## ZnTiRuO6 (Cmmm)
r2SCAN results
ρ: 5.43 g/cc
cohesive energy per atom: 5.10 eV/atom

## SrIrO4 (P21/c)
r2SCAN results
ρ: 6.48 g/cc
cohesive energy per atom: 5.03 eV/atom

## YNb2C3 (P-3m1)
r2SCAN results
ρ: 6.86 g/cc
ΔE vs. competing phases: 35 meV atom⁻¹
cohesive energy per atom: 7.22 eV/atom
DOS(EF): 0.24 per eV per atom

## Co3Ge (P-6m2)
PBEsol results
ρ: 9.04 g/cc
ΔE vs. competing phases: 250 meV atom⁻¹
DOS(EF): 0.68 per eV per atom

## Cu7GaAl6O14 (P63/m)
r2SCAN results
ρ: 5.32 g/cc
ΔE vs. competing phases: 4 meV atom⁻¹
cohesive energy per atom: 5.44 eV/atom

## Na2HfTe3 (R-3)
r²SCAN+rVV10 results
ρ: 5.75 g/cc
ΔE vs. competing phases: -46 meV atom⁻¹
cohesive energy per atom: 3.83 eV/atom

## YInS2 (R-3m)
r²SCAN+rVV10 results
ρ: 4.39 g/cc
ΔE vs. competing phases: 65 meV atom⁻¹
cohesive energy per atom: 4.91 eV/atom

## Ca4TiSn3O12 (P-1)
r2SCAN results
ρ: 5.21 g/cc
ΔE vs. competing phases: 7 meV atom⁻¹
cohesive energy per atom: 5.57 eV/atom